DFT results

defect complex of Al_In and H near the interface of amorphous Al2O3 on amorphous In3GaZn2O8, in the amorphous In3GaZn2O8, 2.3 Å away from interface 1
functional: HSE06
remark: one site in one model; not checked against measurements
H dissociation energy to interstitial H 5.3 Å into a-In3GaZn2O8, EF at the VBM of a-In3GaZn2O8: -1.84 eV
E_bind (> 0 if bound) relative to interstitial H 5.3 Å into amorphous In3GaZn2O8, EF at mid-gap (a-In3GaZn2O8): 0.21 eV
Eb (positive if bound) vs. interstitial H 5.3 Å into amorphous In3GaZn2O8, EF at the conduction band minimum of amorphous In3GaZn2O8: 0.21 eV